First-principles data

With GGA-PBE, we obtain for SnSi2 (space group P-3m1) (on the lattice of GeSi2) a bulk modulus B of 121 GPa.
With rigid-ion Morse (force field), we obtain for Zr2TiSiO8 (space group Cmm2) a bulk modulus B of 256 GPa.
Calculations on strontium titanium trioxide (SrTiO3) (space group Pm-3m) (on the lattice of SrNbO3) with GGA-PBE yield a bulk modulus B of 111 GPa. When unstrained SrTiO3 (cubic perovskite, Pm-3m) is measured, the bulk modulus is 173.3 GPa.
Calculations on GdY2N3 (space group P-3m1) with GGA-PBEsol yield a bulk modulus B of 168 GPa.